I bound to the Si vacancy in ruthenium monosilicide (Pm-3m) (8 Ru and 6 Si around the iodine atom) was studied in r²SCAN+rVV10 on rescaled r²SCAN geometries (remark: not checked against measurements; the small cell strains the interstitial, raising its energy), where its E<sub>b</sub> of interstitial I to the vacancy (no ZPE, E<sub>b</sub> > 0 for attraction) equals 6.50 eV and its I–vacancy binding energy (relative to interstitial I, positive for attraction, with r2SCAN ZPE correction) equals 6.49 eV. Within RPBE on rescaled r²SCAN geometries, I trapped at a vacancy of Al in RuAl (Pm-3m) (I next to 8 Ru and 6 Al) (remark: not checked against measurements; the lowest interstitial has a host atom off its site, which may take a high barrier to reach; the small cell strains the interstitial, raising its energy; the lone vacancy reconstructs, with one Ru atom moved from its own site to a site of Al) is found to have an E<sub>b</sub> of interstitial I to the vacancy (no ZPE, E<sub>b</sub> > 0 for attraction) of 8.18 eV and an I–vacancy binding energy (relative to interstitial I, positive for attraction, with r2SCAN ZPE correction) of 8.18 eV.